Calculated properties

Task: estimate the r2SCAN meta-GGA result for a neutral bismuth vacancy in SrBi<sub>6</sub>O<sub>4</sub>(PO<sub>4</sub>)<sub>4</sub> [P-1] (Wyckoff position 2i (0.19, 0.7, 0.67), Bi-rich limit).
Answer: E<sub>f</sub> 6.64 eV

Task: estimate the r2SCAN meta-GGA result for a neutral germanium vacancy in Ni<sub>21</sub>Ge<sub>2</sub>B<sub>6</sub> [Fm-3m] (under germanium-rich conditions).
Answer: E<sub>f</sub> 2.29 eV